When USr₃O₆ (#14) is calculated with DFT-r2SCAN, the elastic constant (C44) is 49.6 GPa, the elastic constant (C55) is 43.3 GPa, the elastic constant (C66) is 42.4 GPa, the elastic constant (C15) is -2.3 GPa, the elastic constant (C25) is -11.3 GPa and the elastic constant (C35) is 14.2 GPa.
We ran DFT-r2SCAN on SrPdV2O8 (P-3m1) and found that its elastic constant (C11) is 147 GPa, its elastic constant (C12) is 76.4 GPa, its elastic constant (C13) is 52.0 GPa, its elastic constant (C33) is 106 GPa, its elastic constant (C44) is 14.3 GPa and its elastic constant (C14) is 16.0 GPa.
We ran DFT-r2SCAN on Zn₃Au₄Ag₂ (#12) and found that its elastic constant (C44) is 52.6 GPa, its elastic constant (C55) is 28.5 GPa, its elastic constant (C66) is 35.5 GPa, its elastic constant (C15) is 10.3 GPa, its elastic constant (C25) is 10.7 GPa and its elastic constant (C35) is -17.4 GPa.
When C₄H₈Br₂CuN₂O₄ (#15) is calculated with r2SCAN+rVV10, the elastic constant (C44) is 14.2 GPa, the elastic constant (C55) is 12.9 GPa, the elastic constant (C66) is 12.9 GPa, the elastic constant (C15) is 7.0 GPa, the elastic constant (C25) is -2.8 GPa and the elastic constant (C35) is 1.6 GPa.
We ran r2SCAN+rVV10 on C₄H₁₀ClNO₃ (#4) and found that its elastic constant (C46) is 1.0 GPa.
When Zn₃Y₂Ca (#123) is calculated with DFT-r2SCAN, the elastic constant (C11) is 84.6 GPa, the elastic constant (C12) is 37.2 GPa, the elastic constant (C13) is 37.4 GPa, the elastic constant (C33) is 86.2 GPa, the elastic constant (C44) is 42.2 GPa and the elastic constant (C66) is 44.2 GPa.
When HfSc₅ (#38) is calculated with DFT-r2SCAN, the elastic constant (C44) is 35.8 GPa, the elastic constant (C55) is 38.0 GPa and the elastic constant (C66) is 38.9 GPa.
We ran DFT-r2SCAN on Nd2MgTiO6 (P21/c) and found that its elastic constant (C44) is 118 GPa, its elastic constant (C55) is 104 GPa, its elastic constant (C66) is 86.8 GPa, its elastic constant (C15) is 1.9 GPa, its elastic constant (C25) is -4.9 GPa and its elastic constant (C35) is 5.2 GPa.
When C₁₄H₂₆N₂O₁₀ (#1) is calculated with r2SCAN+rVV10, the elastic constant (C11) is 48.8 GPa, the elastic constant (C12) is 8.7 GPa, the elastic constant (C13) is 13.3 GPa, the elastic constant (C22) is 20.7 GPa, the elastic constant (C23) is 12.6 GPa and the elastic constant (C33) is 51.3 GPa.
When LuGa (Cmcm) is calculated with DFT-r2SCAN, the elastic constant (C44) is 53.6 GPa, the elastic constant (C55) is 82.2 GPa and the elastic constant (C66) is 49.0 GPa.
We ran r2SCAN+rVV10 on NbAu₃Te₂Se₂ (#35) and found that its elastic constant (C11) is 65.6 GPa, its elastic constant (C12) is 25.4 GPa, its elastic constant (C13) is 19.9 GPa, its elastic constant (C22) is 61.3 GPa, its elastic constant (C23) is 18.4 GPa and its elastic constant (C33) is 65.0 GPa.
When Ag6Si2O7 (C2/m) is calculated with DFT-r2SCAN (remark: elastically unstable), the elastic constant (C11) is 133 GPa, the elastic constant (C12) is 70.0 GPa, the elastic constant (C13) is 76.0 GPa, the elastic constant (C22) is 118 GPa, the elastic constant (C23) is 72.8 GPa and the elastic constant (C33) is 96.4 GPa.
When AuRh₆Sc₅ (#71) is calculated with DFT-r2SCAN, the elastic constant (C11) is 234 GPa, the elastic constant (C12) is 136 GPa, the elastic constant (C13) is 104 GPa, the elastic constant (C22) is 208 GPa, the elastic constant (C23) is 135 GPa and the elastic constant (C33) is 228 GPa.
When NiCoAs (#129) is calculated with DFT-r2SCAN (remark: elastically unstable), the elastic constant (C11) is 273 GPa, the elastic constant (C12) is 130 GPa, the elastic constant (C13) is 133 GPa, the elastic constant (C33) is 352 GPa, the elastic constant (C44) is -4.0 GPa and the elastic constant (C66) is 79.5 GPa.
When SbNS (#14) is calculated with r2SCAN+rVV10, the elastic constant (C11) is 10.7 GPa, the elastic constant (C12) is 6.5 GPa, the elastic constant (C13) is 9.5 GPa, the elastic constant (C22) is 16.4 GPa, the elastic constant (C23) is 8.4 GPa and the elastic constant (C33) is 13.2 GPa.
We ran DFT-r2SCAN on InNa₄SbO₆ (#5) and found that its elastic constant (C11) is 205 GPa, its elastic constant (C12) is 66.6 GPa, its elastic constant (C13) is 32.7 GPa, its elastic constant (C22) is 208 GPa, its elastic constant (C23) is 29.3 GPa and its elastic constant (C33) is 154 GPa.